First-principles data

| crystal | theory | remark | result |
|---|---|---|---|
| tetragonal Ga$_{2}$AsP(112) [zincblende (110)] with a cubic zinc selenide (110) overlayer, coincidence cell 2 | r²SCAN+rVV10 | - | work of separation W$_{sep}$ 1.44 J/m²; shortest interatomic distance across the interface 2.32 Å; interface dipole Δ -0.07 eV |
| I-42d CuInSe2(110) on I-42d AgInS2(110), fit 2 | r²SCAN+rVV10 | - | work of separation W$_{sep}$ 1.13 J/m²; shortest interatomic distance across the interface 2.27 Å; interface dipole Δ -0.20 eV |
| rhombohedral La$_{4}$Ti$_{3}$O$_{12}$(01$\bar{1}$2) with a cubic SrN$_{2}$O$_{6}$(111) overlayer | r²SCAN+rVV10 | - | ideal work of separation 0.39 J/m²; shortest interatomic distance across the interface 2.47 Å; interface dipole Δ 1.63 eV |
| I4/mcm W5Si3(100) on Pna21 CdP2(010) | r²SCAN+rVV10 | this method failed a lab check: work of separation | ideal work of separation 2.08 J/m² |
| Pm-3m PrHg(110) on R-3m RbTbSe2(10-14) | r²SCAN+rVV10 | this method failed a lab check: work of separation | ideal work of separation 0.73 J/m² |
| P63/mmc V2AlC(0001) on Pm-3m Ti3InN(111) | r²SCAN+rVV10 | - | ideal work of separation 5.06 J/m²; shortest interatomic distance across the interface 2.79 Å; work function difference (V$_{2}$AlC minus Ti$_{3}$InN) 0.22 eV |
| tetragonal ruthenium dioxide (110) with a cubic scandium arsenide (100) overlayer | r²SCAN+rVV10 | - | ideal work of separation 2.17 J/m²; shortest interatomic distance across the interface 2.03 Å; work function difference (ScAs minus RuO$_{2}$) -1.17 eV |
| Fm-3m ZrO2(111) on P63mc ZnO(10-10) | r²SCAN+rVV10 | - | ideal work of separation 1.33 J/m²; shortest interatomic distance across the interface 1.96 Å; interface dipole Δ 0.41 eV |
| Pnma SrNbO3(010) on R-3m PdCoO2(0001) | r²SCAN+rVV10 | - | ideal work of separation 4.11 J/m²; shortest interatomic distance across the interface 2.30 Å; work function difference (SrNbO$_{3}$ minus PdCoO$_{2}$) -5.45 eV |
| cubic lead titanate (100) with a trigonal magnesium bromide (0001) overlayer | r²SCAN+rVV10 | - | ideal work of separation 0.28 J/m²; shortest interatomic distance across the interface 3.18 Å; interface dipole Δ -0.20 eV |
| Pt(111) on Sr-ended SrZrO3(010) (orthorhombic perovskite structure) | r²SCAN+rVV10 | this method failed a lab check: a work of adhesion's change between two substrates | ideal work of separation 1.11 J/m²; W$_{ad}$ (capped at 2γ_metal) 1.11 J/m²; Young's contact angle 118 deg |
| orthorhombic BaPdS$_{2}$(110) with a hexagonal chromium aluminum carbide (10$\bar{1}$0) overlayer | r²SCAN+rVV10 | this method failed a lab check: work of separation | ideal work of separation 0.72 J/m² |